DFT results

| Compound | Space group | Case | Theory | Remark | Result |
|---|---|---|---|---|---|
| c-BN | - | H-Si pair (Hᵢ–Si_{B}), charge 0, atom: B with 4 N at 1.57 to 1.60 Å, 1.6 Å from the defect | PBEsol ΔSCF on r2SCAN geometries | such values missed their lab check, which had only other elements | core-level B 1s binding-energy shift (relative to the perfect crystal) 0.24 eV |
| 4H-SiC | P6₃mc | F-B pair (Fᵢ–B_{Si}), 4H polytype, charge 0, on the Si site with 4 C at 1.89 to 1.90 Å, atom: B with 1 F at 1.52 Å and 3 C at 1.67 to 1.72 Å, part of the defect | r2SCAN ΔSCF | such values missed their lab check, which had only other elements | core-level B 1s binding-energy shift (relative to B on Si's site at charge -1) 1.55 eV; initial-state part of the B 1s shift (relative to B on Si's site at charge -1) 1.18 eV; final-state (screening) part of the B 1s shift (relative to B on Si's site at charge -1) 0.37 eV |